{"compound": "gaseous IrCl(PF3)", "system": "name: chloro(trifluorophosphine)iridium", "method": "B2GP-PLYP-D3(BJ)//ωB97X-D3(BJ)", "remark": "the singlet is spin-contaminated, so the true gap may differ much", "electronic energy difference (singlet minus triplet) [eV]": 0.14}
{"compound": "gaseous NiCl2(NH3)", "system": "name: amminedichloronickel", "method": "PBE0-D3(BJ)//ωB97X-D3(BJ)", "remark": "the singlet is spin-contaminated, so the true gap may differ much", "electronic energy difference (singlet minus triplet) [eV]": 0.44}
{"compound": "gaseous Ge(dmamp)⁻", "system": "triplet, rearranged, anion of: (1-dimethylamino-2-methyl-2-propoxo)germanium", "method": "r2SCAN-D4//ωB97X-D3(BJ)", "electronic energy difference (singlet minus triplet) [eV]": 0.62}
{"compound": "gaseous ZrF(OH)", "system": "name: fluoro(hydroxo)zirconium", "method": "PBE0-D3(BJ)//ωB97X-D3(BJ)", "remark": "the singlet is spin-contaminated, so the true gap may differ much; a ground state's spin is unsure", "electronic energy difference (singlet minus triplet) [eV]": 0.12}
{"compound": "gaseous MoH(CO)2⁻", "system": "triplet, anion of: dicarbonylhydridomolybdenum", "method": "ωB97M-V//ωB97X-D3(BJ)", "remark": "a ground state's spin is unsure", "electronic energy difference (singlet minus triplet) [eV]": 0.09}
{"compound": "gaseous NbO(OH)", "system": "name: hydroxooxoniobium", "method": "ωB97M-V//ωB97X-D3(BJ)", "remark": "the singlet is spin-contaminated, so the true gap is probably about twice this", "electronic energy difference (singlet minus triplet) [eV]": 0.21}
{"compound": "gaseous NiHCl", "system": "name: chlorohydridonickel", "method": "ωB97M-V//ωB97X-D3(BJ)", "remark": "the singlet is spin-contaminated, so the true gap may differ much", "electronic energy difference (singlet minus triplet) [eV]": 0.51}
{"compound": "gaseous VOBr", "system": "name: bromooxovanadium", "method": "ωB97M-V//ωB97X-D3(BJ)", "remark": "the singlet is spin-contaminated, so the true gap is probably about twice this", "electronic energy difference (singlet minus triplet) [eV]": 0.42}
{"compound": "gaseous WH2Cl3⁻", "system": "triplet, anion of: trichlorodihydridotungsten", "method": "r2SCAN-D4//ωB97X-D3(BJ)", "remark": "the singlet is spin-contaminated, so the true gap is probably about twice this", "electronic energy difference (singlet minus triplet) [eV]": 0.33}
{"compound": "gaseous Rh(PF3)⁺", "system": "triplet, cation of: (trifluorophosphine)rhodium", "method": "B2GP-PLYP-D3(BJ)//ωB97X-D3(BJ)", "remark": "the singlet is spin-contaminated, so the true gap is probably about twice this", "electronic energy difference (singlet minus triplet) [eV]": 0.29}
{"compound": "gaseous MoO(NH2)⁺", "system": "triplet, cation of: amidooxomolybdenum", "method": "PBE0-D3(BJ)//ωB97X-D3(BJ)", "remark": "the singlet is spin-contaminated, so the true gap is probably about twice this", "electronic energy difference (singlet minus triplet) [eV]": 0.25}
{"compound": "gaseous BiF2⁻", "system": "triplet, anion of: bismuth difluoride", "method": "r2SCAN-D4//ωB97X-D3(BJ)", "remark": "a ground state's spin is unsure", "electronic energy difference (singlet minus triplet) [eV]": 0.14}
{"compound": "gaseous AgS⁺", "system": "triplet, cation of: silver monosulfide", "method": "r2SCAN-D4//ωB97X-D3(BJ)", "remark": "the singlet is spin-contaminated, so the true gap is probably about twice this", "electronic energy difference (singlet minus triplet) [eV]": 0.35}
{"compound": "gaseous Co(allyl)", "system": "name: (allyl)cobalt", "method": "ωB97M-V//ωB97X-D3(BJ)", "remark": "the singlet is spin-contaminated, so the true gap is probably about twice this", "electronic energy difference (singlet minus triplet) [eV]": 0.49}
{"compound": "gaseous MoCl5(SMe2)⁻", "system": "triplet, anion of: pentachloro(dimethyl sulfide)molybdenum", "method": "B2GP-PLYP-D3(BJ)//ωB97X-D3(BJ)", "remark": "the singlet is spin-contaminated, so the true gap is probably about twice this", "electronic energy difference (singlet minus triplet) [eV]": 0.36}
{"compound": "gaseous Sb(SiH3)", "system": "name: (silyl)antimony", "method": "ωB97M-V//ωB97X-D3(BJ)", "remark": "the singlet is spin-contaminated, so the true gap is probably about twice this", "electronic energy difference (singlet minus triplet) [eV]": 0.26}
{"compound": "gaseous WCl4", "system": "name: tungsten tetrachloride", "method": "PBE0-D3(BJ)//ωB97X-D3(BJ)", "remark": "the singlet is spin-contaminated, so the true gap is probably about twice this", "electronic energy difference (singlet minus triplet) [eV]": 0.33}
{"compound": "gaseous MoMe3⁺", "system": "triplet, cation of: trimethylmolybdenum", "method": "B2GP-PLYP-D3(BJ)//ωB97X-D3(BJ)", "remark": "the singlet is spin-contaminated, so the true gap is probably about twice this", "electronic energy difference (singlet minus triplet) [eV]": 0.22}
{"compound": "gaseous Ni(NMe2)⁻", "system": "triplet, anion of: (dimethylamido)nickel", "method": "B2GP-PLYP-D3(BJ)//ωB97X-D3(BJ)", "remark": "the singlet is spin-contaminated, so the true gap is probably about twice this; a ground state's spin is unsure", "electronic energy difference (singlet minus triplet) [eV]": -0.52}
{"compound": "gaseous Nb(NtBu)Br", "system": "name: bromo(tert-butylimido)niobium", "method": "ωB97M-V//ωB97X-D3(BJ)", "remark": "the singlet is spin-contaminated, so the true gap is probably about twice this", "electronic energy difference (singlet minus triplet) [eV]": 0.25}
{"compound": "gaseous P(SH)", "system": "name: (sulfanyl)phosphorus", "method": "ωB97M-V//ωB97X-D3(BJ)", "remark": "the singlet is spin-contaminated, so the true gap may differ much; a ground state's spin is unsure", "electronic energy difference (singlet minus triplet) [eV]": 0.10}
{"compound": "gaseous VO(OMe)2⁻", "system": "triplet, anion of: dimethoxooxovanadium", "method": "PBE0-D3(BJ)//ωB97X-D3(BJ)", "remark": "the singlet is spin-contaminated, so the true gap may differ much", "electronic energy difference (singlet minus triplet) [eV]": 0.24}
{"compound": "gaseous WMe3⁺", "system": "triplet, cation of: trimethyltungsten", "method": "B2GP-PLYP-D3(BJ)//ωB97X-D3(BJ)", "remark": "the singlet is spin-contaminated, so the true gap may differ much; a ground state's spin is unsure", "electronic energy difference (singlet minus triplet) [eV]": 0.12}
{"compound": "gaseous RuF5⁺", "system": "triplet, cation of: ruthenium pentafluoride", "method": "r2SCAN-D4//ωB97X-D3(BJ)", "remark": "the singlet is spin-contaminated, so the true gap is probably about twice this", "electronic energy difference (singlet minus triplet) [eV]": 0.32}